- gas-phase ion-pair process e⁻ + SnF2(OH)2 → SnF2(OH)⁺ + OH⁻ + e⁻: r²SCAN-D4//ωB97X-D3(BJ) (remark: not checked against measurements) reaction threshold energy from thermochemistry at 0 K 11.35 eV
- a-In–Ga–Zn–O with cation ratio In:Ga:Zn = 1:4:1, Ga atom (bonded to 5 O at 1.87 to 2.04 Å) (the higher in coupling of 2 such), defect-free, quenched sample 1: LAK on r²SCAN geometries (remark: such values missed their lab check; a learned potential made the glass) ⁷¹Ga quadrupolar coupling constant C_Q 20.1 MHz
- aqueous half-reaction [Ir(OH)6]²⁻ + e⁻ ⇌ [Ir(OH)6]³⁻: r²SCAN-D4/SMD//B3LYP-D4 with no outer waters and a literature proton hydration energy (remark: the same calculation in ωB97M-V/SMD missed its lab check; the method's mean absolute error on like measurements is 0.26 V) standard electrode potential vs SHE -1.38 V
- interface between SiO2 and Si(110), Si dangling bond (backed by three Si, a centre of the Pb family) near the interface, 0.9 Å into the Si from interface 1, total charge 0, reaction: Si• + NH3 → Si-NH2 + H: HISS (remark: one path at one site in one model; the released atom ends up bonded, not free; an end point may not be fully relaxed; not checked against measurements) relative energy of the final state (zero: separated neutral dangling bond and NH3 gas molecule) 0.58 eV
- germanium-I, (V_Ge–F_i) defect complex, net spin 2 μB at charge -1 and 1 μB at charge -2: HSE06 hybrid DFT (remark: the spin is unsure; such values missed their lab check) E_rel (q = -2, from the q = -1 geometry) 0.14 eV
- the gas-phase reaction Si(NHtBu)(NMe2)3 → Si(NH2)(NMe2)3 + Me2C=CH2: transition-state theory on PBE0-D3(BJ) (remark: not checked against measurements) log10 of the high-pressure-limit unimolecular rate constant k∞ in s⁻¹ at 200 °C -18.5, log10 of the high-pressure-limit unimolecular rate constant k∞ in s⁻¹ at 300 °C -13.0, log10 of the high-pressure-limit unimolecular rate constant k∞ in s⁻¹ at 400 °C -9.0
- phenol adsorbed on bare C54-TiSi2(001), coverage 0.64 per nm², intact: optB88-vdW (remark: the thin slab distorts; the surface is metastable, as it has a lower form) shortest adsorbate–surface O–Ti distance 2.22 angstrom
- C6* chain scission to CCCC* and C2* on Ir(111), chain-C6: a chain of bare carbon atoms: rev-vdW-DF2 (remark: not checked against measurements) ΔE of reaction with adsorbates at infinite separation 0.78 eV
- Al (Fm-3m), free-standing 2.99 nm thick (100) film, 15 atomic layers, 300 K, current along [001]: r2SCAN meta-GGA (remark: not checked against measurements) ballistic conductance per unit width for a Fermi level shift of -0.2 eV 51.0 G₀/nm, ballistic conductance per unit width for a Fermi level shift of -0.1 eV 51.0 G₀/nm, ballistic conductance per unit width for a Fermi level shift of +0.1 eV 52.0 G₀/nm, ballistic conductance per unit width for a Fermi level shift of +0.2 eV 52.8 G₀/nm
- amorphous HfO2 with 6.7 OH per nm², reaction O-H* + Ru(C6H6)(chd) → O-Ru(chd)(C6H6·H)* (Ru(C6H6)(chd) = (benzene)(1,3-cyclohexadiene)ruthenium), 1.19 nm² cell: r²SCAN+rVV10 (remark: one patch of a glass that a learned potential made) atoms-in-molecules (AIM) charge of the reacting O atom at the transition state -1.27 e, atoms-in-molecules (AIM) charge of the reacting H atom at the transition state 0.38 e, atoms-in-molecules (AIM) charge of the reacting Ru atom at the transition state 0.75 e, atoms-in-molecules (AIM) charge of the reacting C atom at the transition state -0.13 e
- Al7GaN8 (Cm), La_Al, an ordered alloy, on the 2a site with 4 N neighbours at a mean 1.90 Å, in the growth that favours it most, with chemical potentials relative to the elements of -2.21 eV for La and -2.23 eV for Al: r²SCAN with HSE06 band edges + a polaron self-interaction correction (remark: not converged with the cell's size; not checked against measurements) energy of formation for net charge +1 with the electron chemical potential at the VBM 2.36 eV
- surface reaction SiCl3F* → SiCl2F* + Cl* on the Si-terminated MnP-type RhSi(011) surface (axes b < a < c): rev-vdW-DF2 (remark: further bonds break past the saddle) Si-Cl bond length in the transition state (breaking bond) 2.21 angstrom, ν_imag of the transition state (magnitude, slab frozen) 140 cm^-1, net atomic Bader charges summed over the adsorbate in the transition state -0.27 e, ZPE correction to Ea,fwd -0.03 eV
- OH adsorbed on Si-terminated tetragonal WSi2(112): rev-vdW-DF2 shortest O-Si distance (adsorbate O, surface Si) 1.67 angstrom, oxygen–hydrogen bond length in the adsorbate 0.97 angstrom
- the gas-phase reaction CH3C(CH2)CH3 → CH3C(CH2)CH2 + H: a collision-limit estimate on r²SCAN-D4//PBE0-D3(BJ) with Lindemann falloff (remark: not checked against measurements) upper-limit log10 k (k in s⁻¹) at 300 °C with 100 Pa of N2 as bath gas -13.8
- silicon-terminated (110) surface of C49 ZrSi2, flat and clean, cut with its top layer 0.37 Å above the next (Si) layer, primitive surface cell: r²SCAN + Boltzmann transport (remark: this method missed its lab check on pure metals) non-specularity 1 − p of electron scattering (0 if specular) 0.692, ⟨Δρ·d⟩ per surface, average over current directions, thick film 39.34 μΩ cm nm, resistivity increase due to surface scattering times film thickness, per surface, for thick films carrying current along [001] 25.96 μΩ cm nm, resistivity increase due to surface scattering times film thickness, per surface, for thick films carrying current along [1-10] 52.69 μΩ cm nm, drift-momentum loss fraction 1 − p on electron scattering, as calculated before relaxation (specular = 0) 0.677, Δρ·d per surface, thick-film limit, p = 0 56.89 μΩ cm nm
- layered hexagonal (held flat) AlN with Lu on 8.33% of the cation sites, clamped to the wurtzite phase's (0001) plane at -2% biaxial strain, one quasi-random Al44Lu4N48 cell: r²SCAN+rVV10 volume/cation 19.08 Å^3, lattice parameter ratio c/a 1.488, mean in-plane stress (tensile positive) -47.2 GPa
- a (001) superlattice of rock-salt MgO and CaO, 1 and 1 cation planes in turn, stress-free, space group P4/mmm, pseudocubic axes a ≤ b, single domain at 0 K and fixed strain: DFT-LDA (remark: not checked against measurements; r2SCAN+rVV10 misses the rise in permittivity seen in real (Be,Mg)O films) mean zero-frequency dielectric permittivity ε(0) 31.6, ε⊥(ω = 0) normal to the layers 36.6, a-axis static dielectric constant 29.1, zero-frequency dielectric constant for E ∥ b 29.1, static permittivity parallel to the c axis 36.6
- gas-phase dissociative ionization e⁻ + Ta(vinyl)Cl4 → TaCl4 + C2H3⁺ + 2 e⁻: B2GP-PLYP-D3(BJ)//ωB97X-D3(BJ) (remark: not checked against measurements) reaction threshold energy from thermochemistry at 0 K 11.45 eV
- hydrogen transfer from adsorbed SiHOCH3 to the Si-terminated HfSi(210) surface (b < c < a setting) to form adsorbed SiOCH3: rev-vdW-DF2 (remark: not checked against measurements) ΔE of reaction with adsorbates at infinite separation 0.26 eV
- NiCp adsorbed on Al/Ni-terminated NiAl(110) precovered with 2.1 I per nm², 0.94 nm² cell: rev-vdW-DF2 shortest Ni_ads–Ni_surf distance 2.41 angstrom, shortest Ni-Al distance (adsorbate Ni, surface Al) 2.46 angstrom, nickel–carbon bond length in the adsorbate 2.11 angstrom, r(C–C) within the adsorbate 1.43 angstrom
- beta-trisilicon tetranitride, N_i, net spin 1 μB at charge -2 and 0 μB at charge -3, in a metastable form at charge -2: HSE06 hybrid DFT (remark: one charge is never the lowest (negative U); an unsure charge correction) ΔQ (-2/-3) 1.47 amu^½ Å, peak atomic displacement for the -2/-3 charge-state pair 0.12 angstrom
- gas-phase reaction HfCpH3 → HfCpH2 + H: PBE0-D3(BJ) (remark: not checked against measurements) bond dissociation enthalpy, ΔH_298 318.5 kJ mol⁻¹, entropy of reaction at 298 K and 1 bar 140 J/(mol K)
- a-In–Ga–Zn–O with cation ratio In:Ga:Zn = 2:2:1, O atom (bonded to 3 In and 1 Ga; 3.87 Å from the defect) at interstitial H (charge -1; as H on metal; nearest metals In at 1.9 Å, In at 2.0 Å, In at 2.2 Å, Zn at 2.9 Å and Ga at 3.2 Å): r2SCAN meta-GGA (remark: not checked against measurements; a learned potential made the glass; usually not the lowest form at this charge; without the cell's charged background, about 0.2 eV higher per unit of positive charge; with the core hole its sign may differ) O 1s binding energy shift without final-state effects, relative to the O average in the defect-free film -0.02 eV, change in the atom's initial-state O 1s binding energy on introducing the defect -0.11 eV
- SiI4 on Si-terminated hexagonal MoSi2(10-11): detailed balance with unit sticking on optB88-vdW//rev-vdW-DF2 (remark: the same calculation in rev-vdW-DF2 missed its lab check on binding energies) log10 k_des (s⁻¹) at 200 °C 8.4, log10 k_des (s⁻¹) at 300 °C 9.9, log10 k_des (s⁻¹) at 400 °C 10.8
- slab model of the orthorhombic Pbcn Hf0.5Zr0.5O2 (100) surface (free-standing, 6 cation layers), indexed on a 4.9 × 5.7 × 5.2 Å cell, Hf and Zr in alternate planes, in-plane lattice relaxed, with areas as cut, bare: r²SCAN+rVV10 (remark: not checked against measurements) ECoN in cation layer 1 from the surface (mean of both sides) 4.6, ECoN in cation layer 2 from the surface (mean of both sides) 5.9, ECoN in cation layer 3 from the surface (mean of both sides) 5.9
- amorphous InGaZnO4, O atom (bonded to 1 In and 2 Ga; 3.19 Å from the defect) at interstitial H (charge -1; as H on metal; nearest metals In at 1.8 Å, In at 2.0 Å, Ga at 3.0 Å, Ga at 3.0 Å and In at 3.1 Å): r2SCAN meta-GGA (remark: such values missed their lab check; a learned potential made the glass; usually not the lowest form at this charge; includes a lasting rearrangement of the glass) oxygen-17 quadrupolar coupling C_Q 5.30 MHz, electric-field-gradient (EFG) asymmetry η 0.29
- B19 MoRh (Pmma), r2SCAN structure, axes b < a < c: HSE06 hybrid DFT (remark: the lattice has imaginary phonons at 295 K in one or more functionals) G/A (ballistic) across (111) 1.26 ×10¹⁵ S/m²
- CuAu-ordered AlAs2Ga (P-4m2), Pt_Ga, an ordered alloy: DD-RSH-CAM (remark: spin-orbit coupling matters here, and is left out; less sure for a partly filled d or f shell) E(+/0) - E_VBM 0.39 eV, E_CBM - E(+/0) 1.65 eV, E(0/-) - E_VBM 0.86 eV, E_CBM - E(0/-) 1.17 eV, E(-/2-) - E_VBM 1.56 eV, E_CBM - E(-/2-) 0.47 eV
- wolfram (Im-3m), self-supporting film (orientation (110), thickness 0.45 nm), 2 atomic layers: PBEsol on rescaled r²SCAN geometries DOS at EF 0.962 states/(eV atom)
- bare Ru(0001), reaction C4H10O3P* + H2 → BuPO3H2 + H* at a full inhibitor layer of butylphosphonic acid (bound by BuPO3H2 → PC4H10O3* + ½ H2; 5.7 per nm²), 1.57 nm² cell: r²SCAN+rVV10 H–O separation at the saddle point for the bond that forms 1.24 angstrom, interatomic H–H distance at the TS for a bond that breaks 1.06 angstrom, smallest of the 3 scissile oxygen–ruthenium bond distances at the transition state 2.10 angstrom, longest oxygen–ruthenium distance in the transition state among the 3 such bonds broken in the reaction 2.40 angstrom, lower bound on the magnitude of the imaginary vibrational frequency at the transition state 1005 cm^-1, zero-point correction to the activation energy measured from the separated reactants 0.06 eV
- quartz (silicon(IV) oxide) (P3_221), O_i, charge 0: r2SCAN meta-GGA Si Bader charge (one atom, 3.6 Å from the defect center) 3.23 e, average net Bader charge of 2 oxygen atoms at a distance of 3.8 Å from the defect centre -1.60 e, Si Bader charge (one atom, 4.3 Å from the defect center) 3.23 e
- isolated neutral Ga–Kr diatomic system, lowest electronic state found, the interaction energy over the bare nuclei's repulsion: scalar-relativistic r²SCAN (remark: not checked against measurements) screening function of the repulsive pair potential at 0.25 Å 0.176, screening function of the repulsive pair potential at 0.3 Å 0.137, screening function of the repulsive pair potential at 0.35 Å 0.106, screening function of the repulsive pair potential at 0.4 Å 0.0848, screening function of the repulsive pair potential at 0.45 Å 0.0683, screening function of the repulsive pair potential at 0.5 Å 0.0553